monoclinic Ta₂RhSi₂ (C2/m) was studied in DFT (r2SCAN), where its electronic DOS at the Fermi energy equals 0.31 per eV per atom. Pr3Ni4Ge4 (Immm) was studied in DFT (r2SCAN), where its electronic DOS at the Fermi energy equals 0.72 per eV per atom. Within DFT (r2SCAN), orthorhombic MgPd₁₄Cu (Amm2) is found to have an electronic DOS at the Fermi energy of 1.04 per eV per atom. Within DFT (r2SCAN), orthorhombic MgNiZn₄ (Pmma) is found to have an electronic DOS at the Fermi energy of 0.34 per eV per atom. Sc2NiPt3 (Cmmm) was studied in DFT (r2SCAN), where its electronic DOS at the Fermi energy equals 0.34 per eV per atom. Within r2SCAN+rVV10, tetragonal BaZnBiF (P4/nmm) is found to have an electronic DOS at the Fermi energy of 0.074 per eV per atom. Within DFT (r2SCAN), monoclinic Zr₂NiSi (P2₁/m) is found to have an electronic DOS at the Fermi energy of 0.81 per eV per atom. tetragonal Zr₂MoB₂ (P4/mbm) was studied in DFT (r2SCAN), where its electronic DOS at the Fermi energy equals 0.52 per eV per atom. Within DFT (r2SCAN), trigonal Li₂Mg₆Pd (P3̄m1) is found to have an electronic DOS at the Fermi energy of 0.32 per eV per atom. orthorhombic Sc₆Zn₅In (Immm) was studied in DFT (r2SCAN), where its electronic DOS at the Fermi energy equals 0.74 per eV per atom. Within DFT (r2SCAN), orthorhombic Sc₁₁Zn₄Al₉ (Cmmm) is found to have an electronic DOS at the Fermi energy of 0.50 per eV per atom. Within DFT (r2SCAN), Sr2Zn4In3Al (P-4m2) is found to have an electronic DOS at the Fermi energy of 0.37 per eV per atom. orthorhombic YScSi₂ (Amm2) was studied in DFT (r2SCAN), where its electronic DOS at the Fermi energy equals 0.50 per eV per atom. Within DFT (r2SCAN), orthorhombic Y₃Cu (Pnma) is found to have an electronic DOS at the Fermi energy of 1.04 per eV per atom. Within DFT (r2SCAN), tetragonal NiPd₂Pt (P4/mmm) is found to have an electronic DOS at the Fermi energy of 0.78 per eV per atom. orthorhombic ScPS (Pnma) was studied in DFT (r2SCAN), where its electronic DOS at the Fermi energy equals 0.043 per eV per atom. Within DFT (r2SCAN), orthorhombic Cu₂AgGa (Pmmn) is found to have an electronic DOS at the Fermi energy of 0.30 per eV per atom. Within DFT (r2SCAN), orthorhombic Ba₆Au₅P (Immm) is found to have an electronic DOS at the Fermi energy of 0.71 per eV per atom. tetragonal CeOs₂Si₂ (I4/mmm) was studied in DFT (r2SCAN), where its electronic DOS at the Fermi energy equals 0.82 per eV per atom. cubic VFe₄Au (F4̄3m) was studied in DFT (r2SCAN), where its electronic DOS at the Fermi energy equals 0.68 per eV per atom. Within DFT (r2SCAN), ScMg2Hf (P4mm) is found to have an electronic DOS at the Fermi energy of 0.37 per eV per atom. Mg3Au3Zn2 (Immm) was studied in DFT (r2SCAN), where its electronic DOS at the Fermi energy equals 0.28 per eV per atom. cubic Cu₆MgO₈ (Fm3̄m) was studied in DFT (r2SCAN), where its electronic DOS at the Fermi energy equals 0.17 per eV per atom. orthorhombic Ba₃Au₃Ga₂ (Cmcm) was studied in DFT (r2SCAN), where its electronic DOS at the Fermi energy equals 0.61 per eV per atom. monoclinic Au₅In₂Al (Cm) was studied in DFT (r2SCAN), where its electronic DOS at the Fermi energy equals 0.31 per eV per atom. Within DFT (r2SCAN), Tm3Pt4 (R-3) is found to have an electronic DOS at the Fermi energy of 0.32 per eV per atom. rhombohedral Sn₄Bi (R3̄m) was studied in r2SCAN+rVV10, where its electronic DOS at the Fermi energy equals 0.54 per eV per atom. Within DFT (r2SCAN), tetragonal Sc₂Co₄GaGe₃ (P4̄m2) is found to have an electronic DOS at the Fermi energy of 0.80 per eV per atom. Within DFT (r2SCAN), tetragonal ScRu₂Ge₂ (I4/mmm) is found to have an electronic DOS at the Fermi energy of 0.51 per eV per atom. orthorhombic NbPd₂ (Immm) was studied in DFT (r2SCAN), where its electronic DOS at the Fermi energy equals 0.58 per eV per atom. Within DFT (r2SCAN), Re3Fe2 (P4132) is found to have an electronic DOS at the Fermi energy of 0.81 per eV per atom. cubic ScHfCoRh (F4̄3m) was studied in DFT (r2SCAN), where its electronic DOS at the Fermi energy equals 0.35 per eV per atom.